## CaCrTiP₃O₁₂ in R3c
HSE06 results
calculated band gap: 3.90 eV

## BiCu₂O₆P in Pnma
HSE06 results
calculated band gap: 3.64 eV